Formula & System & Functional & Remark & Result \\
\hline
(2×2) phase of fcc-site O on Ir(111) at 1/4 ML coverage & C atom (bonded to O and 2 C, and to O of the surface) of intact adsorbed hexafluoroacetylacetone (enol), at a coverage of 0.98/nm² & PBEsol ΔSCF on r²SCAN+rVV10 geometries & its lab check passed, but had no case like this; a bond of the surface opens & core-level C 1s binding energy (from the Fermi level, calibrated to one measured line) 287.53 eV \\
clean GaN(10-10) & C atom (in C5H7O2; bonded to O and 2 C; one of 2 alike) of reacted acetylacetone (enol) (split into C5H7O2 (on Ga) and H (on N)), at a coverage of 1.01/nm² & HSE06 ΔSCF on r²SCAN+rVV10 geometries & its lab check passed, but had no case like this; other products may be lower; less sure, as electrons probably drifted into a level that the hole pulls down & core-level C 1s binding energy (from the vacuum level of the adsorbate-free surface, calibrated to one measured line) 292.09 eV \\